LaSc3InN5 (Imm2), on the lattice of YSc3InN5 by DD-r²SCANH+SOC => calculated smallest valence-to-conduction band gap at the same k-point 1.067 eV